Calculated properties

formula  symmetry  system  theory  remark  mean outward relaxation of the nearest neighbours around the defect [Å]  maximum change in position of a host atom [Å]
ScPtGa  P-6m2  neutral Ga-on-Pt antisite, 36-atom cell  r2SCAN  -  -0.009  0.193
TaNb2P3  Cm, No. 8  neutral Nb-on-Ta antisite defect (site 2 of 2), supercell of 48 atoms  r2SCAN  -  0.003  0.006
SnGe7  Pm  neutral Ge vacancy (site 9 of 14), 32-atom cell  r2SCAN  doubtful: a label or description may not fit the structure that was computed  -0.590  2.273
NbV4In  F-43m, No. 216  neutral vanadium-on-Nb antisite defect, supercell of 24 atoms  r2SCAN  -  -0.017  0.020
TiMoCN  P-3m1, No. 164  neutral Ti vacancy defect (next to 6 C), supercell of 32 atoms  r2SCAN  -  0.054  0.068
W2RuB2  P4/mbm  neutral Ru-on-W antisite, 30-atom cell  r2SCAN  -  -0.011  0.108
Mg2Zn5S7  R3m, No. 160  neutral S vacancy defect (site 3 of 7), supercell of 42 atoms  r2SCAN  -  -0.182  0.719
ordered Ga0.875Al0.125P0.875As0.125  Cm, No. 8  neutral P vacancy defect (site 6 of 7), supercell of 32 atoms  r2SCAN  -  -0.114  0.407
WGa4  Im-3m  neutral W-on-Ga antisite, 25-atom cell  r2SCAN  -  0.056  0.068
Ru2RhNi2Al5  P4mm, No. 99  neutral Ru vacancy defect (8-fold site), supercell of 40 atoms  r2SCAN  -  -0.006  0.035
Cd2Hg3ZnS6  P3m1  neutral S vacancy (site 5 of 6), 48-atom cell  r2SCAN  -  -0.287  1.422
Sc6Au5Ga  C2/m, No. 12  neutral Au vacancy defect (8-fold site), supercell of 36 atoms  r2SCAN  -  -0.043  0.192